Computed values

## ordered NiSi0.25Ge0.75 (Cm, monoclinic), under uniaxial strain of -2.4% in the [100] direction, other dimensions fixed
GGA-PBEsol results
mean density of states in a window of roughly ±0.2 eV centred on EF: 0.368 states/eV per atom
strain energy: 5.565 meV atom⁻¹
tension-positive uniaxial stress: -5.969 GPa

## Ga3Te4 (Fd-3m, cubic)
GGA-PBEsol results
bulk modulus B0: 49 GPa

## TiWAl6 (Cmmm, orthorhombic)
PBEsol+SOC results
mean density of states in a window of roughly ±0.2 eV centred on EF: 0.241 states/eV per atom

## 6H-SiC (P63mc)
PET-MAD-S 1.6 (machine-learned potential) results
total-energy difference E − E_R3m: -0.23 meV atom⁻¹

## SbGaNAs (Pm, monoclinic)
GGA-PBE results
enthalpy of formation: 0.16 eV/atom

## AlCl3 (C2/m, monoclinic), uniaxial strain ∥ [010]: -0.5%
PBE+D3(BJ) results
ε(0): 5.6

## HfNbN2 (P3m1, trigonal)
MACE-MPA-0 (machine-learned potential) results
remark: doubtful: it relaxed to a cell whose proportions differ from the given one's by over 8%
VRH shear modulus G: 38.63 GPa
polycrystalline Young's modulus (Hill): 109.0 GPa
elastic constant C11: 269.9 GPa
elastic constant C12: 178.0 GPa
elastic constant C13: 184.2 GPa
elastic constant C33: 213.5 GPa

## WTiO4 (Pmn21, orthorhombic), external pressure of 8 GPa
GGA-PBEsol results
mean density of states in a window of roughly ±0.4 eV centred on EF: 0.412 states/eV per atom